Simulation summary

RbPrSe2 in R-3m (+0.8% biaxial strain in the (10-10) plane) was studied in MACE-MPA-0 (machine-learned potential), where its energy relative to the unstrained cell equals 0.907 meV/atom and its mean in-plane stress, positive in tension equals 0.531 GPa.

Mg2Sc2O5 in P63/mmc (-1.5% uniaxial strain along [1-100]) was studied in SevenNet-l3i5 (machine-learned potential), where its energy relative to the unstrained cell equals 1.226 meV/atom and its uniaxial stress, positive in tension equals -2.053 GPa.

Within CHGNet 0.3.0 (machine-learned potential), Cu₄Ag₂Al₉ in C2/m (uniaxial strain ε = -0.75% along [010]) is found to have an energy relative to the unstrained cell of 0.180 meV/atom and a uniaxial stress, positive in tension of -0.531 GPa.

Sn3Ge12Si in R3m (+0.8% biaxial strain in the (0001) plane) was studied in hybrid DFT (HSE06), where its energy relative to the unstrained cell equals 1.636 meV/atom and its mean in-plane stress, positive in tension equals 1.255 GPa.